With r2SCAN on r2SCAN+rVV10 geometries, we obtain for a surface Si atom (bonded to O and 2 Si, and to F of the adsorbate; 1.5 Å below the adsorbate-free surface's top heavy atom) beside reacted NF3 (split into F2N (on Ge) and F (on Si)) on Si0.5Ge0.5(100), with OH on each dimer's Si and H on its Ge, on alternate sides of the row (coverage 0.82 per nm²) (remark: one random arrangement of the alloy; other products may be lower) a Bader atomic charge q(Si) in the electronic ground state of 1.55 e and a Bader atomic charge q(Si) in the core-hole final state, hole charge counted of 0.87 e.

Calculations on Hf on Si's site next to a vacancy of N in beta-Si3N4 (space group P63/m) (charge -3, on the N site with 3 Si at 1.73 to 1.74 Å, atom: Si with 3 N at 1.82 to 1.84 Å, 1.6 Å from the defect) with r²SCAN (remark: the vacancy's electrons may be shared out unevenly) yield a ground-state q_Bader(Si) of 1.66 e and a defect-induced change in the Bader charge on silicon of -1.42 e.

Calculations on an iridium atom occupying a silicon lattice site in 4H-silicon carbide (4H polytype, charge +1, on the Si site with 4 C at 1.88 to 1.89 Å, atom: Si with 4 C at 1.87 to 1.90 Å, 3.1 Å from the defect) with r²SCAN yield a ground-state q_Bader(Si) of 2.73 e and a defect-induced change in the Bader charge on silicon of -0.01 e.

Calculations on a surface Si atom (bonded to 4 Ni and Si, and to I of the adsorbate; level with the adsorbate-free surface's top heavy atom) beside intact adsorbed SiI4 on clean (010)-oriented NiSi surface (Pnma convention, b shorter than a and c) (surface coverage 0.89 nm⁻²) with r2SCAN on r2SCAN+rVV10 geometries (remark: the thin slab distorts; the surface is metastable, as it has a lower form; partly dissociated, with a bond stretched by over 18%; at best metastable, as a reacted form is lower) yield a Bader atomic charge q(Si) in the electronic ground state of 0.42 e and a Bader atomic charge q(Si) in the core-hole final state, hole charge counted of -0.34 e.